Simulation summary

RPA@r²SCAN gives LaHF<sub>2</sub> (R3m) a formation energy of -2.9 eV/atom.
MS-PBEl gives SnGeSb<sub>2</sub>Te<sub>5</sub> (R3m) (remark: doubtful: it includes the strain energy of another functional's geometry) a formation energy of -0.1 eV/atom.
MACE-MPA-0 (machine-learned potential) gives La6Pb3O2 (I4/mmm) a formation energy of -1.5 eV/atom.
MACE-MPA-0 (machine-learned potential) gives LaBiAl<sub>2</sub>O<sub>6</sub> (R3) a formation energy of -2.8 eV/atom.
GGA-PBEsol predicts that Ru<sub>3</sub>Mo<sub>3</sub>N<sub>4</sub> (P4mm) has a formation energy of 0.1 eV/atom.
MS-PBEl gives Ag<sub>2</sub>LuGaSe<sub>2</sub>Te<sub>2</sub> (C2) a formation energy of -0.6 eV/atom.
WC predicts that Ba<sub>3</sub>BN<sub>3</sub> (P4/mmm) has a formation energy of -0.9 eV/atom.
r²SCAN+SOC gives SnGeSeTe (R3m) a formation energy of -0.2 eV/atom.
DFT-LDA gives K2PbSe2O8 (R-3m) a formation energy of -1.3 eV/atom.
r²SCAN predicts that Ag1 Cu1 Ge1 S1 Se3 Sr1 (P1) has a formation energy of -0.8 eV/atom.
r²SCAN gives VRh<sub>2</sub> (Cmcm) a formation energy of -0.4 eV/atom.
SCAN+rVV10 gives ZrNbCO (P4/mmm) a formation energy of -1.6 eV/atom.